Simulation summary

Calculations on V6CrOsRu4 (Immm) with PBEsol yield a density of states within about 0.4 eV of the Fermi level of 1.104 states/eV per atom.
Calculations on Ta₂NbGe₃C₆ (P3m1) with r2SCAN yield a density of states within about 0.4 eV of the Fermi level of 0.300 states/eV per atom, a shear modulus (Hill average) of 84.90 GPa, a Young's modulus (Hill average) of 221.9 GPa, an elastic constant C11 of 359.2 GPa, an elastic constant C12 of 105.5 GPa and an elastic constant C13 of 105.4 GPa.
With BEEF-vdW, we obtain for NbTa5Mo6 (Immm) (at 9 GPa) a density of states within about 0.4 eV of the Fermi level of 0.702 states/eV per atom.
With r2SCAN, we obtain for PbO₂ (Pnma) (-1.5% (010) biaxial strain) (remark: doubtful: the average over energy may be far from the value at the Fermi level itself, and can even change the other way) a density of states within about 0.4 eV of the Fermi level of 0.512 states/eV per atom.
Calculations on Ag₃CrF₇ (Cm) (lattice fixed to that of Ag₃TiF₇) with r2SCAN yield a density of states within about 0.4 eV of the Fermi level of 0.436 states/eV per atom, a spin polarisation near the Fermi level of 65.38 % and a largest spin moment on one atom of 2.317 μB.
With HISS, we obtain for BaCuCrAs₂ (I4̄m2) (magnetic configuration: parallel) a density of states within about 0.4 eV of the Fermi level of 0.258 states/eV per atom, a spin polarisation near the Fermi level of 98.05 % and a largest spin moment on one atom of 3.511 μB.
Calculations on Pb₇SiC₄ (P3m1) (under 4 GPa) with HSE06 yield a density of states within about 0.4 eV of the Fermi level of 0.256 states/eV per atom.
Calculations on Hf4FeZn3 (P4/mmm) (no spin) with r2SCAN yield a density of states within about 0.4 eV of the Fermi level of 0.520 states/eV per atom and an energy relative to the ferromagnetic start of 274.9 meV per Fe atom.
With BLYP, we obtain for LaRuIrAsP (C222₁) a density of states within about 0.4 eV of the Fermi level of 0.532 states/eV per atom.
Calculations on Nb₆Co₅Cu (Immm) with r2SCAN yield a density of states within about 0.4 eV of the Fermi level of 0.543 states/eV per atom, a spin polarisation near the Fermi level of 23.90 % and a largest spin moment on one atom of 1.667 μB.
With PBEsol, we obtain for Ba₃Bi₂O₇ (I4/mmm) (+1% (001) biaxial strain) a density of states within about 0.4 eV of the Fermi level of 0.144 states/eV per atom, an energy relative to the unstrained cell of 1.935 meV/atom and a mean in-plane stress, positive in tension of 1.896 GPa.
Calculations on CrTi₂Te₄ (C2/m) (uud state) with BEEF-vdW yield a density of states within about 0.4 eV of the Fermi level of 0.822 states/eV per atom, a spin polarisation near the Fermi level of 6.07 % and a largest spin moment on one atom of 3.520 μB.